Calculated properties

Calculations on Cd3Be5S4Se4 in P3m1 with r2SCAN+D4 yield a volume of 19.4 Å³ per atom.